DFT results

- monoclinic Al₂Te₃(010) (Cc), 6.3 Å slab: DFT (PBEsol) surface energy 0.34 J/m^2
- CdGeO₃ perovskite(100), 10.6 Å slab: r2SCAN meta-GGA (remark: doubtful: the cells may differ in a second way, such as a distortion that only some of them made, so their differences needn't come from the stated change) surface energy 1.01 J/m^2
- tetragonal FePd₄(110) (I4/m), 4.3 Å slab: MEAM (force field) surface energy 2.02 J/m^2
- trigonal Fe₂Co(10-10) (P-3m1), 10.3 Å slab: HSE06 hybrid DFT (remark: doubtful: it includes the strain energy of another functional's geometry) surface energy 2.64 J/m^2